Relaxed structures from a DFT study of these cases, among others:
- the reaction 1/2 Br2(g) → Br(surface) on initially bare InP(110), after adsorbing 1.4 Br per nm²
- the reaction Br(g) → Br(surface) on initially bare InP(110), after adsorbing 1.4 Br per nm²
- the reaction HBr(g) → Br(surface) + 1/2 H2(g) on initially bare InP(110), after adsorbing 1.4 Br per nm²
- the removal of one surface atom as InBr(g) on initially bare InP(110), after adsorbing 1.4 Br per nm²
- the removal of one surface atom as In(g) on bare InP(110)
- the reaction 1/2 Br2(g) → Br(surface) on initially bare InP(110), after adsorbing 2.7 Br per nm²
- the reaction Br(g) → Br(surface) on initially bare InP(110), after adsorbing 2.7 Br per nm²
- the reaction HBr(g) → Br(surface) + 1/2 H2(g) on initially bare InP(110), after adsorbing 2.7 Br per nm²

They can include metastable forms and reference structures, such as a clean host or a free molecule. Learned potentials proposed many of the starting structures, and made any amorphous part.

The starting surface (30 In and 30 P atoms), relaxed in r2SCAN+rVV10 with the first 24 atoms held:
60
Lattice="12.4857 0 0 0 11.7716 0 0 0 28" pbc="T T F"
P 2.082 1.655 2
P 6.243 1.657 2.001
P 10.404 1.655 2
P 2.081 7.543 2.002
P 6.243 7.545 2.001
P 10.405 7.543 2.002
In 0 0.414 2.65
In 4.163 0.413 2.651
In 8.323 0.413 2.651
In 0 6.3 2.651
In 4.162 6.301 2.651
In 8.323 6.301 2.651
In 2.083 2.927 4.23
In 6.243 2.928 4.231
In 10.403 2.927 4.23
In 2.08 8.813 4.234
In 6.243 8.815 4.232
In 10.406 8.813 4.234
P 0 4.403 4.308
P 4.162 4.407 4.311
P 8.323 4.407 4.311
P 0 10.293 4.313
P 4.161 10.292 4.313
P 8.325 10.292 4.313
In 0 0.011 6.391
In 4.162 0.011 6.391
In 8.323 0.011 6.391
P 2.081 1.51 6.389
P 6.243 1.51 6.389
P 10.404 1.509 6.389
In 0 5.893 6.387
In 4.162 5.897 6.39
In 8.323 5.897 6.39
P 2.08 7.393 6.39
P 6.243 7.395 6.389
P 10.406 7.393 6.39
In 2.081 2.928 8.546
In 6.243 2.929 8.547
In 10.405 2.928 8.546
P 0 4.406 8.468
P 4.162 4.407 8.469
P 8.324 4.407 8.468
In 2.08 8.813 8.546
In 6.243 8.814 8.547
In 10.405 8.814 8.546
P 0 10.293 8.469
P 4.162 10.292 8.468
P 8.324 10.293 8.469
In 0 0.417 10.128
In 4.162 0.415 10.127
In 8.324 0.416 10.128
In -0.001 6.302 10.126
In 4.161 6.303 10.128
In 8.324 6.302 10.127
P 2.082 1.658 10.777
P 6.243 1.657 10.778
P 10.405 1.659 10.778
P 2.08 7.544 10.778
P 6.243 7.543 10.778
P 10.405 7.544 10.778

The surface at one coverage (2 Br, 30 In and 30 P atoms), relaxed in r2SCAN+rVV10 with the first 24 atoms held:
62
Lattice="12.4857 0 0 0 11.7716 0 0 0 28" pbc="T T F"
P 2.082 1.655 2
P 6.243 1.657 2.001
P 10.404 1.655 2
P 2.081 7.543 2.002
P 6.243 7.545 2.001
P 10.405 7.543 2.002
In 0 0.414 2.65
In 4.163 0.413 2.651
In 8.323 0.413 2.651
In 0 6.3 2.651
In 4.162 6.301 2.651
In 8.323 6.301 2.651
In 2.083 2.927 4.23
In 6.243 2.928 4.231
In 10.403 2.927 4.23
In 2.08 8.813 4.234
In 6.243 8.815 4.232
In 10.406 8.813 4.234
P 0 4.403 4.308
P 4.162 4.407 4.311
P 8.323 4.407 4.311
P 0 10.293 4.313
P 4.161 10.292 4.313
P 8.325 10.292 4.313
P 10.399 7.338 6.331
In 0.003 0.031 6.386
In 4.168 0.005 6.396
In 8.315 0.029 6.391
P 2.092 1.513 6.388
P 6.235 1.523 6.397
P 10.402 1.526 6.407
In 0.019 5.88 6.385
In 4.168 5.877 6.409
In 8.294 5.872 6.413
P 2.088 7.381 6.392
P 6.239 7.388 6.385
In 10.388 8.884 8.341
P 0.011 10.286 8.447
P 4.169 4.414 8.511
P 12.484 4.376 8.458
P 8.319 4.452 8.509
In 2.094 8.817 8.531
P 4.183 10.27 8.458
P 8.305 10.309 8.472
In 2.1 2.905 8.56
In 6.266 2.926 8.574
In 10.361 2.924 8.596
In 6.265 8.766 8.558
In 4.173 0.39 10.122
In 12.47 0.385 10.135
In 0.192 6.23 10.121
In 8.333 0.412 10.177
In 4.185 6.317 10.177
P 10.37 7.303 10.372
In 8.086 5.959 10.569
P 2.08 1.616 10.774
P 6.235 1.64 10.796
P 10.42 1.645 10.814
P 2.114 7.601 10.821
P 6.211 7.615 10.826
Br 10.517 8.842 12.006
Br 8.451 4.537 12.608

The surface at one coverage (4 Br, 30 In and 30 P atoms), relaxed in r2SCAN+rVV10 with the first 24 atoms held:
64
Lattice="12.4857 0 0 0 11.7716 0 0 0 28" pbc="T T F"
P 2.082 1.655 2
P 6.243 1.657 2.001
P 10.404 1.655 2
P 2.081 7.543 2.002
P 6.243 7.545 2.001
P 10.405 7.543 2.002
In 0 0.414 2.65
In 4.163 0.413 2.651
In 8.323 0.413 2.651
In 0 6.3 2.651
In 4.162 6.301 2.651
In 8.323 6.301 2.651
In 2.083 2.927 4.23
In 6.243 2.928 4.231
In 10.403 2.927 4.23
In 2.08 8.813 4.234
In 6.243 8.815 4.232
In 10.406 8.813 4.234
P 0 4.403 4.308
P 4.162 4.407 4.311
P 8.323 4.407 4.311
P 0 10.293 4.313
P 4.161 10.292 4.313
P 8.325 10.292 4.313
P 2.086 7.227 6.255
P 6.258 7.245 6.266
P 10.386 7.236 6.272
In 4.165 0.083 6.412
In 8.32 0.069 6.415
In 12.483 0.081 6.414
P 2.079 1.576 6.429
P 6.244 1.563 6.413
P 10.403 1.563 6.413
In 4.183 5.796 6.446
In 12.474 5.805 6.429
In 8.315 5.749 6.495
In 2.107 8.817 8.169
In 6.262 8.735 8.269
In 10.369 8.754 8.256
P 4.191 10.221 8.321
P 8.317 10.227 8.344
P 12.474 10.192 8.296
In 2.119 3.054 8.532
In 6.315 3.057 8.501
In 10.298 3.06 8.492
P 4.198 4.526 8.668
P 12.463 4.492 8.665
P 8.312 4.597 8.777
In 12.41 6.491 10.285
Br 2.057 1.277 10.495
Br 6.269 1.291 10.479
Br 10.433 1.327 10.484
P 2.127 7.719 10.506
P 6.341 7.703 10.601
P 10.251 7.725 10.634
In 4.251 6.23 10.673
In 4.179 10.511 10.847
In 0.012 10.563 10.803
In 8.3 10.508 10.873
In 8.247 5.764 11.505
P 2.071 9.427 11.928
P 6.22 9.445 11.986
P 10.443 9.509 11.957
Br 4.081 4.694 12.65

The surface at one coverage (4 Br, 30 In and 30 P atoms), relaxed in r2SCAN+rVV10 with the first 24 atoms held:
64
Lattice="12.4857 0 0 0 11.7716 0 0 0 28" pbc="T T F"
P 2.082 1.655 2
P 6.243 1.657 2.001
P 10.404 1.655 2
P 2.081 7.543 2.002
P 6.243 7.545 2.001
P 10.405 7.543 2.002
In 0 0.414 2.65
In 4.163 0.413 2.651
In 8.323 0.413 2.651
In 0 6.3 2.651
In 4.162 6.301 2.651
In 8.323 6.301 2.651
In 2.083 2.927 4.23
In 6.243 2.928 4.231
In 10.403 2.927 4.23
In 2.08 8.813 4.234
In 6.243 8.815 4.232
In 10.406 8.813 4.234
P 0 4.403 4.308
P 4.162 4.407 4.311
P 8.323 4.407 4.311
P 0 10.293 4.313
P 4.161 10.292 4.313
P 8.325 10.292 4.313
P 2.107 1.486 6.35
P 2.097 7.297 6.298
In 0.03 0.017 6.426
P 6.243 1.519 6.389
P 10.396 1.464 6.367
In 4.178 5.816 6.429
In 8.312 5.947 6.373
In 12.45 5.893 6.381
P 6.214 7.394 6.395
P 10.411 7.448 6.442
In 4.192 11.761 6.41
In 8.292 11.767 6.416
In 10.287 3.081 8.309
In 2.181 8.79 8.323
P 12.464 4.355 8.441
P 4.054 4.318 8.523
P 8.199 4.469 8.451
In 6.298 8.836 8.537
P 0.158 10.315 8.515
P 4.219 10.301 8.477
P 8.364 10.358 8.516
In 1.975 2.741 8.572
In 6.182 2.855 8.591
In 10.466 8.9 8.629
In 12.344 6.231 10.084
In 4.311 6.251 10.112
In 8.339 6.342 10.144
In 4.137 0.244 10.396
P 2.06 7.396 10.503
P 0.328 11.4 10.467
In 7.963 0.071 10.561
P 1.825 1.242 10.618
Br 10.089 1.857 10.636
P 6.123 1.723 10.84
P 6.27 7.594 10.812
P 10.414 7.574 10.845
In 1.505 9.556 11.853
Br 3.978 10.317 12.495
Br 8.594 10.426 12.52
Br 0.42 8.892 13.984

A gas (3 Br and 1 P atoms), relaxed in r2SCAN+rVV10:
4
pbc="F F F"
P -0.013 -0.003 -0.748
Br 1.999 0.002 0.215
Br -0.994 1.728 0.259
Br -0.991 -1.727 0.274

The surface at one coverage (6 Br, 30 In and 30 P atoms), relaxed in r2SCAN+rVV10 with the first 24 atoms held:
66
Lattice="12.4857 0 0 0 11.7716 0 0 0 28" pbc="T T F"
P 2.082 1.655 2
P 6.243 1.657 2.001
P 10.404 1.655 2
P 2.081 7.543 2.002
P 6.243 7.545 2.001
P 10.405 7.543 2.002
In 0 0.414 2.65
In 4.163 0.413 2.651
In 8.323 0.413 2.651
In 0 6.3 2.651
In 4.162 6.301 2.651
In 8.323 6.301 2.651
In 2.083 2.927 4.23
In 6.243 2.928 4.231
In 10.403 2.927 4.23
In 2.08 8.813 4.234
In 6.243 8.815 4.232
In 10.406 8.813 4.234
P 0 4.403 4.308
P 4.162 4.407 4.311
P 8.323 4.407 4.311
P 0 10.293 4.313
P 4.161 10.292 4.313
P 8.325 10.292 4.313
P 2.081 7.23 6.255
P 6.243 7.232 6.254
P 10.406 7.23 6.255
In -0.001 0.082 6.415
In 4.161 0.081 6.415
In 8.323 0.081 6.415
P 2.081 1.572 6.426
P 6.242 1.571 6.425
P 10.404 1.572 6.425
In 0.001 5.781 6.451
In 4.163 5.784 6.454
In 8.324 5.785 6.454
In 2.079 8.779 8.203
In 6.241 8.779 8.203
In 10.404 8.779 8.203
P -0.001 10.217 8.323
P 4.16 10.216 8.322
P 8.323 10.216 8.322
In 2.084 3.028 8.55
In 6.246 3.028 8.55
In 10.407 3.028 8.55
P 0.002 4.519 8.678
P 4.164 4.519 8.68
P 8.326 4.519 8.679
Br 2.092 1.254 10.494
Br 6.254 1.254 10.493
Br 10.415 1.254 10.494
P 2.078 7.699 10.521
P 6.24 7.699 10.521
P 10.402 7.699 10.521
In 4.16 6.175 10.727
In 8.321 6.175 10.727
In 12.483 6.175 10.726
In 4.156 10.489 10.851
In 8.318 10.491 10.851
In 12.48 10.489 10.852
P 2.076 9.401 11.962
P 6.238 9.403 11.961
P 10.4 9.402 11.962
Br 4.16 4.65 12.68
Br 8.322 4.649 12.68
Br 12.483 4.647 12.677

The surface at one coverage (8 Br, 30 In and 30 P atoms), relaxed in r2SCAN+rVV10 with the first 24 atoms held:
68
Lattice="12.4857 0 0 0 11.7716 0 0 0 28" pbc="T T F"
P 2.082 1.655 2
P 6.243 1.657 2.001
P 10.404 1.655 2
P 2.081 7.543 2.002
P 6.243 7.545 2.001
P 10.405 7.543 2.002
In 0 0.414 2.65
In 4.163 0.413 2.651
In 8.323 0.413 2.651
In 0 6.3 2.651
In 4.162 6.301 2.651
In 8.323 6.301 2.651
In 2.083 2.927 4.23
In 6.243 2.928 4.231
In 10.403 2.927 4.23
In 2.08 8.813 4.234
In 6.243 8.815 4.232
In 10.406 8.813 4.234
P 0 4.403 4.308
P 4.162 4.407 4.311
P 8.323 4.407 4.311
P 0 10.293 4.313
P 4.161 10.292 4.313
P 8.325 10.292 4.313
P 6.235 7.229 6.237
P 2.048 7.263 6.283
P 10.438 7.27 6.29
In 4.157 0.057 6.425
In 8.323 0.078 6.394
P 2.082 1.544 6.403
P 6.237 1.548 6.406
P 10.416 1.538 6.402
In 4.139 5.811 6.439
In 8.341 5.825 6.438
In 0.013 0.027 6.477
In -0.001 5.76 6.465
In 2.016 8.824 8.238
In 6.216 8.751 8.198
In 10.484 8.839 8.243
P 8.317 10.166 8.249
P 4.149 10.198 8.341
In 2.129 3.002 8.51
In 6.247 3.03 8.491
In 10.34 3.002 8.501
P 4.184 4.522 8.639
P 8.3 4.533 8.637
P 0.01 10.357 8.581
P 12.479 4.423 8.664
P 10.404 7.525 10.448
Br 2.387 1.271 10.455
Br 6.244 1.297 10.492
Br 10.025 1.252 10.452
P 2.107 7.588 10.47
P 6.253 7.739 10.546
In 0.054 6.063 10.709
In 4.197 6.141 10.702
In 8.262 6.13 10.719
In 8.157 10.757 10.687
In 4.13 10.443 10.879
In 0.234 10.617 11.229
P 10.365 9.4 11.572
P 2.18 9.166 12.015
P 6.289 9.474 11.959
Br 0.018 4.553 12.664
Br 4.259 4.616 12.651
Br 8.355 4.601 12.66
Br 12.374 0.484 13.091
Br 10.063 8.846 13.687

The surface at one coverage (8 Br, 30 In and 30 P atoms), relaxed in r2SCAN+rVV10 with the first 24 atoms held:
68
Lattice="12.4857 0 0 0 11.7716 0 0 0 28" pbc="T T F"
P 2.082 1.655 2
P 6.243 1.657 2.001
P 10.404 1.655 2
P 2.081 7.543 2.002
P 6.243 7.545 2.001
P 10.405 7.543 2.002
In 0 0.414 2.65
In 4.163 0.413 2.651
In 8.323 0.413 2.651
In 0 6.3 2.651
In 4.162 6.301 2.651
In 8.323 6.301 2.651
In 2.083 2.927 4.23
In 6.243 2.928 4.231
In 10.403 2.927 4.23
In 2.08 8.813 4.234
In 6.243 8.815 4.232
In 10.406 8.813 4.234
P 0 4.403 4.308
P 4.162 4.407 4.311
P 8.323 4.407 4.311
P 0 10.293 4.313
P 4.161 10.292 4.313
P 8.325 10.292 4.313
P 2.105 1.395 6.263
P 10.377 1.449 6.324
P 6.248 1.507 6.368
In 4.211 5.902 6.382
In 8.283 5.885 6.409
P 2.097 7.364 6.382
P 6.244 7.429 6.412
P 10.396 7.353 6.376
In 4.229 11.736 6.426
In 8.275 11.743 6.424
In 12.465 11.767 6.4
In 0.008 5.884 6.518
In 2.11 2.866 8.278
In 2.146 8.989 8.332
In 10.337 8.972 8.331
In 10.365 2.834 8.435
P 4.173 4.354 8.373
P 8.314 4.363 8.436
P 8.241 10.346 8.532
P 12.483 10.322 8.49
In 6.243 2.813 8.575
P 0.011 4.25 8.626
In 6.2 8.789 8.617
P 4.196 10.42 8.584
In 4.374 5.949 10.304
In 8.069 6.003 10.332
P 2.049 1.549 10.436
Br 10.41 7.345 10.429
P 10.281 1.384 10.496
Br 2.118 7.415 10.472
In 12.413 0.023 10.58
In 8.066 0.068 10.654
In 4.309 0.193 10.718
P 0.194 4.578 10.829
P 6.239 1.776 10.862
P 6.197 7.557 10.871
P 1.454 3.134 11.802
In 10.821 3.175 12.15
Br 3.697 4.324 12.299
Br 8.338 10.154 12.48
Br 0.068 10.297 12.547
Br 8.673 4.71 12.563
Br 4.07 10.3 12.554
Br 11.327 2.719 14.518

The surface at one coverage (12 Br, 30 In and 30 P atoms), relaxed in r2SCAN+rVV10 with the first 24 atoms held:
72
Lattice="12.4857 0 0 0 11.7716 0 0 0 28" pbc="T T F"
P 2.082 1.655 2
P 6.243 1.657 2.001
P 10.404 1.655 2
P 2.081 7.543 2.002
P 6.243 7.545 2.001
P 10.405 7.543 2.002
In 0 0.414 2.65
In 4.163 0.413 2.651
In 8.323 0.413 2.651
In 0 6.3 2.651
In 4.162 6.301 2.651
In 8.323 6.301 2.651
In 2.083 2.927 4.23
In 6.243 2.928 4.231
In 10.403 2.927 4.23
In 2.08 8.813 4.234
In 6.243 8.815 4.232
In 10.406 8.813 4.234
P 0 4.403 4.308
P 4.162 4.407 4.311
P 8.323 4.407 4.311
P 0 10.293 4.313
P 4.161 10.292 4.313
P 8.325 10.292 4.313
In 0.07 0.013 6.376
In 4.232 0.012 6.376
In 8.394 0.012 6.376
P 2.126 1.535 6.423
P 6.288 1.535 6.423
P 10.449 1.535 6.423
In 4.093 5.899 6.375
In 8.254 5.898 6.376
In 12.416 5.895 6.372
P 2.036 7.418 6.423
P 6.199 7.42 6.422
P 10.362 7.418 6.423
P 3.626 4.441 8.413
P 7.788 4.44 8.413
P 11.949 4.439 8.412
P 0.538 10.326 8.413
P 4.699 10.325 8.414
P 8.861 10.325 8.413
In 1.477 2.821 8.614
In 5.638 2.821 8.615
In 9.8 2.821 8.615
In 2.687 8.706 8.615
In 6.849 8.706 8.615
In 11.011 8.706 8.614
P 0.508 0.307 9.772
P 4.671 0.307 9.772
P 8.833 0.307 9.772
P 3.655 6.194 9.771
P 7.816 6.193 9.771
P 11.978 6.193 9.77
Br 1.771 3.109 11.339
Br 5.933 3.108 11.34
Br 10.095 3.108 11.34
In 1.605 5.834 11.251
In 5.767 5.832 11.253
In 9.93 5.833 11.251
Br 2.396 8.995 11.342
Br 6.557 8.993 11.341
Br 10.719 8.992 11.34
In 2.557 11.719 11.252
In 6.72 11.717 11.252
In 10.881 11.717 11.252
Br 7.35 0.345 13.594
Br 11.512 0.342 13.595
Br 3.187 0.357 13.593
Br 0.971 6.238 13.592
Br 5.132 6.233 13.593
Br 9.296 6.24 13.591

The surface at one coverage (12 Br, 30 In and 30 P atoms), relaxed in r2SCAN+rVV10 with the first 24 atoms held:
72
Lattice="12.4857 0 0 0 11.7716 0 0 0 28" pbc="T T F"
P 2.082 1.655 2
P 6.243 1.657 2.001
P 10.404 1.655 2
P 2.081 7.543 2.002
P 6.243 7.545 2.001
P 10.405 7.543 2.002
In 0 0.414 2.65
In 4.163 0.413 2.651
In 8.323 0.413 2.651
In 0 6.3 2.651
In 4.162 6.301 2.651
In 8.323 6.301 2.651
In 2.083 2.927 4.23
In 6.243 2.928 4.231
In 10.403 2.927 4.23
In 2.08 8.813 4.234
In 6.243 8.815 4.232
In 10.406 8.813 4.234
P 0 4.403 4.308
P 4.162 4.407 4.311
P 8.323 4.407 4.311
P 0 10.293 4.313
P 4.161 10.292 4.313
P 8.325 10.292 4.313
P 2.045 1.403 6.307
P 6.294 1.435 6.327
P 10.41 7.265 6.258
P 10.418 1.483 6.387
In 0.044 5.88 6.4
In 4.13 5.942 6.36
In 8.298 5.861 6.435
P 2.076 7.434 6.411
P 6.239 7.37 6.356
In 4.18 -0.001 6.466
In 12.464 11.65 6.524
In 8.375 11.726 6.471
In 10.554 8.79 8.225
In 1.995 2.951 8.276
In 6.289 3.011 8.278
P 4.128 4.303 8.291
In 10.302 3.042 8.383
In 6.172 8.835 8.422
P 12.446 4.436 8.511
In 2 8.991 8.483
P 8.383 10.172 8.495
P 8.267 4.574 8.643
P 4.173 10.401 8.625
P 12.419 10.423 8.718
Br 1.978 1.394 10.368
Br 6.3 1.556 10.446
In 4.092 5.662 10.371
P 2.147 7.28 10.436
P 10.417 7.453 10.463
Br 10.282 1.611 10.63
In 12.458 5.93 10.602
P 5.923 7.419 10.572
In 8.192 6.149 10.825
In 9.36 10.875 10.762
In 4.881 11.031 11.084
P 11.125 9.181 11.652
P 2.72 8.574 12.121
P 4.975 8.662 12.151
Br 4.009 4.084 12.365
Br 12.389 4.22 12.529
Br 7.538 10.935 12.564
Br 8.264 4.581 12.74
In 1.787 2.144 13.099
Br 3.973 0.41 13.245
Br 0.037 0.337 13.297
Br 10.386 8.685 13.702
Br 2.264 7.249 13.866
Br 2.219 3.075 15.36

The surface at one coverage (16 Br, 30 In and 30 P atoms), relaxed in r2SCAN+rVV10 with the first 24 atoms held:
76
Lattice="12.4857 0 0 0 11.7716 0 0 0 28" pbc="T T F"
P 2.082 1.655 2
P 6.243 1.657 2.001
P 10.404 1.655 2
P 2.081 7.543 2.002
P 6.243 7.545 2.001
P 10.405 7.543 2.002
In 0 0.414 2.65
In 4.163 0.413 2.651
In 8.323 0.413 2.651
In 0 6.3 2.651
In 4.162 6.301 2.651
In 8.323 6.301 2.651
In 2.083 2.927 4.23
In 6.243 2.928 4.231
In 10.403 2.927 4.23
In 2.08 8.813 4.234
In 6.243 8.815 4.232
In 10.406 8.813 4.234
P 0 4.403 4.308
P 4.162 4.407 4.311
P 8.323 4.407 4.311
P 0 10.293 4.313
P 4.161 10.292 4.313
P 8.325 10.292 4.313
In 0.005 0.098 6.328
P 2.121 1.458 6.335
In 12.479 5.981 6.324
P 2.11 7.347 6.346
P 6.273 1.55 6.387
P 10.384 1.51 6.434
In 8.306 5.877 6.368
P 6.266 7.437 6.393
P 10.373 7.388 6.431
In 8.317 11.767 6.36
In 4.231 5.838 6.47
In 4.238 11.718 6.481
In 2.375 2.966 8.347
In 2.381 8.849 8.364
In 6.049 3.131 8.476
Br 0.008 4.466 8.476
P 8.301 4.465 8.526
In 6.053 9.003 8.502
P 8.314 10.326 8.488
Br 0.024 10.375 8.486
P 4.108 4.696 8.709
P 4.116 10.581 8.727
In 9.897 2.435 8.776
In 9.873 8.274 8.788
P 8.299 0.413 9.73
P 6.164 0.865 9.767
P 8.271 6.307 9.797
P 6.131 6.757 9.819
Br 2.455 1.705 10.546
Br 2.546 7.591 10.572
Br 11.444 7.87 10.687
Br 11.325 2.076 10.799
P 5.854 0.637 11.934
P 5.812 6.547 11.993
Br 8.028 9.136 12.007
P 4.2 5.066 12.234
P 4.132 11.126 12.346
In 8.372 11.743 12.284
Br 8.166 3.333 12.434
In 8.327 6.041 12.415
In 5.531 3.011 12.781
In 5.186 8.869 12.951
Br 10.065 6.389 14.095
Br 9.892 0.269 14.17
Br 3.012 8.108 14.442
In 3.955 5.645 14.719
In 4.34 11.589 14.854
Br 5.572 2.141 15.32
Br 6.309 9.853 15.282
Br 6.352 5.969 15.503
Br 2.361 4.409 16.121
Br 2.606 11.532 16.581

A gas (2 Br and 1 In atoms, net moment 1 μB), relaxed in r2SCAN+rVV10:
3
pbc="F F F"
In -0.006 -0.203 -0.813
Br 2.163 0.107 0.39
Br -2.158 0.095 0.423

The surface at one coverage (18 Br, 30 In and 30 P atoms), relaxed in r2SCAN+rVV10 with the first 24 atoms held:
78
Lattice="12.4857 0 0 0 11.7716 0 0 0 28" pbc="T T F"
P 2.082 1.655 2
P 6.243 1.657 2.001
P 10.404 1.655 2
P 2.081 7.543 2.002
P 6.243 7.545 2.001
P 10.405 7.543 2.002
In 0 0.414 2.65
In 4.163 0.413 2.651
In 8.323 0.413 2.651
In 0 6.3 2.651
In 4.162 6.301 2.651
In 8.323 6.301 2.651
In 2.083 2.927 4.23
In 6.243 2.928 4.231
In 10.403 2.927 4.23
In 2.08 8.813 4.234
In 6.243 8.815 4.232
In 10.406 8.813 4.234
P 0 4.403 4.308
P 4.162 4.407 4.311
P 8.323 4.407 4.311
P 0 10.293 4.313
P 4.161 10.292 4.313
P 8.325 10.292 4.313
In 8.301 0.01 6.35
In 0.169 0.238 6.283
P 2.103 7.318 6.295
In 4.031 0.06 6.445
P 6.207 1.52 6.383
P 10.393 1.483 6.428
In 8.365 5.827 6.367
In 0.009 5.918 6.367
In 4.263 5.933 6.37
P 6.334 7.424 6.353
P 2.136 1.753 6.516
P 10.396 7.359 6.454
In 2.263 8.943 8.188
In 5.922 9.002 8.367
P 8.205 10.3 8.44
Br 12.417 10.332 8.389
In 6.164 2.957 8.534
P 8.358 4.357 8.484
Br 0.327 4.52 8.553
P 4.021 10.593 8.697
In 9.874 2.208 8.826
P 4.598 4.996 8.769
In 9.699 8.226 8.764
P 8.06 6.134 9.725
P 5.822 6.581 9.719
P 8.296 0.252 9.859
P 6.166 0.756 9.887
Br 2.251 7.443 10.334
In 2.484 4.629 10.414
Br 2.781 2.059 10.503
Br 11.424 2.155 10.755
Br 11.134 7.837 10.755
Br 7.518 9.018 11.615
P 5.441 6.707 11.947
P 5.876 0.575 12.067
Br 0.606 4.912 12.396
P 4.189 5.012 12.369
In 7.932 6.131 12.369
P 4.202 10.956 12.45
In 8.27 11.362 12.566
Br 8.038 3.404 12.71
In 5.444 2.912 12.878
Br 10.58 11.489 13.38
Br 2.143 8.378 13.846
In 2.477 5.87 14.07
Br 9.562 6.668 14.122
In 5.12 9.459 14.317
In 3.141 0.428 14.404
Br 0.969 1.545 14.515
Br 7.373 10.632 15.082
Br 5.544 7.154 15.245
Br 4.828 2.334 15.357
Br 2.047 5.042 16.334
Br 3.696 10.571 16.386

The surface at one coverage (24 Br, 30 In and 30 P atoms), relaxed in r2SCAN+rVV10 with the first 24 atoms held:
84
Lattice="12.4857 0 0 0 11.7716 0 0 0 28" pbc="T T F"
P 2.082 1.655 2
P 6.243 1.657 2.001
P 10.404 1.655 2
P 2.081 7.543 2.002
P 6.243 7.545 2.001
P 10.405 7.543 2.002
In 0 0.414 2.65
In 4.163 0.413 2.651
In 8.323 0.413 2.651
In 0 6.3 2.651
In 4.162 6.301 2.651
In 8.323 6.301 2.651
In 2.083 2.927 4.23
In 6.243 2.928 4.231
In 10.403 2.927 4.23
In 2.08 8.813 4.234
In 6.243 8.815 4.232
In 10.406 8.813 4.234
P 0 4.403 4.308
P 4.162 4.407 4.311
P 8.323 4.407 4.311
P 0 10.293 4.313
P 4.161 10.292 4.313
P 8.325 10.292 4.313
P 2.059 1.426 6.34
P 6.221 1.426 6.34
P 10.382 1.427 6.34
In 0.016 6.032 6.32
In 4.178 6.035 6.324
In 8.34 6.035 6.324
In 4.139 11.743 6.351
In 8.302 11.743 6.351
In 12.463 11.743 6.351
P 2.095 7.509 6.53
P 6.258 7.51 6.53
P 10.421 7.509 6.53
Br 4.125 4.059 8
Br 8.286 4.06 8.001
Br 12.448 4.06 8.001
P 4.106 10.483 8.568
P 8.269 10.483 8.567
P 12.431 10.483 8.568
In 2.051 1.933 8.844
In 6.213 1.933 8.844
In 10.375 1.933 8.844
In 2.007 8.922 8.82
In 6.168 8.925 8.818
In 10.331 8.924 8.819
P 4.135 0.598 9.746
P 8.296 0.598 9.746
P 12.458 0.598 9.747
Br 0.341 6.972 9.964
Br 4.501 6.972 9.963
Br 8.668 6.971 9.965
Br 2.068 3.636 10.838
Br 6.229 3.636 10.839
Br 10.391 3.636 10.839
Br 2.312 9.455 11.569
Br 6.474 9.454 11.567
Br 10.638 9.455 11.57
P 0.067 0.293 11.887
P 4.229 0.292 11.887
P 8.391 0.292 11.887
In 2.156 1.556 12.586
In 6.317 1.556 12.586
In 10.479 1.556 12.586
In 0.514 7.712 12.681
In 4.676 7.711 12.679
In 8.839 7.711 12.68
Br 2.469 5.997 13.226
Br 6.632 5.997 13.224
Br 10.794 5.996 13.224
P 3.674 8.819 14.794
P 7.835 8.819 14.794
P 11.998 8.82 14.796
Br 2.026 2.495 14.87
Br 6.187 2.494 14.87
Br 10.348 2.495 14.87
Br 0.594 10.76 15.085
Br 4.756 10.76 15.084
Br 8.916 10.76 15.084
Br 0.472 7.481 16.292
Br 4.634 7.48 16.289
Br 8.794 7.48 16.29

The surface at one coverage (24 Br, 30 In and 30 P atoms), relaxed in r2SCAN+rVV10 with the first 24 atoms held:
84
Lattice="12.4857 0 0 0 11.7716 0 0 0 28" pbc="T T F"
P 2.082 1.655 2
P 6.243 1.657 2.001
P 10.404 1.655 2
P 2.081 7.543 2.002
P 6.243 7.545 2.001
P 10.405 7.543 2.002
In 0 0.414 2.65
In 4.163 0.413 2.651
In 8.323 0.413 2.651
In 0 6.3 2.651
In 4.162 6.301 2.651
In 8.323 6.301 2.651
In 2.083 2.927 4.23
In 6.243 2.928 4.231
In 10.403 2.927 4.23
In 2.08 8.813 4.234
In 6.243 8.815 4.232
In 10.406 8.813 4.234
P 0 4.403 4.308
P 4.162 4.407 4.311
P 8.323 4.407 4.311
P 0 10.293 4.313
P 4.161 10.292 4.313
P 8.325 10.292 4.313
P 2.216 1.318 6.189
P 10.38 1.289 6.235
In 0.059 0.021 6.292
P 2.076 7.29 6.289
P 6.241 7.41 6.33
In 8.156 0.027 6.37
In 8.271 5.81 6.441
In 12.402 5.944 6.441
P 10.312 7.397 6.42
P 6.243 1.698 6.523
In 4.23 5.858 6.503
In 4.382 11.689 6.471
In 2.291 8.97 8.126
Br 2.395 2.334 8.158
Br 10.546 1.981 8.358
In 5.832 8.94 8.373
P 8.05 10.308 8.412
Br 12.445 10.396 8.447
P 8.528 4.612 8.644
P 4.02 10.637 8.717
Br 0.193 5.007 8.832
In 9.56 8.22 8.759
In 6.518 3.01 8.958
P 4.663 5.031 9.001
P 8.033 6.339 9.845
P 5.805 6.738 9.846
P 8.063 11.464 10.313
P 6.076 0.733 10.364
Br 2.272 7.825 10.431
Br 11.111 8.255 10.707
In 2.626 5.08 10.775
Br 2.982 2.448 11.336
Br 10.856 2.805 11.305
Br 7.302 9.596 11.426
Br 7.601 3.632 11.816
Br 0.669 11.58 12.02
P 5.515 7.114 12.057
Br 0.648 5.252 12.469
P 5.889 0.842 12.646
P 4.216 5.535 12.733
In 7.83 6.162 12.713
P 4.272 11.138 12.845
In 11.162 1.155 13.141
In 5.418 3.365 13.436
Br 10.075 10.599 13.508
Br 1.676 8.754 13.737
Br 10.003 6.559 13.803
In 2.433 0.769 13.939
In 7.707 11.641 14.272
In 2.446 6.45 14.389
Br 9.157 2.018 14.826
Br 7.229 9.077 14.842
Br 0.305 2.114 14.89
Br 6.843 4.877 15.094
In 4.595 10.067 15.162
Br 3.674 2.791 15.3
Br 1.232 5.49 16.319
Br 4.252 7.77 16.26
Br 2.433 11.209 16.311
Br 6.159 0.232 16.416
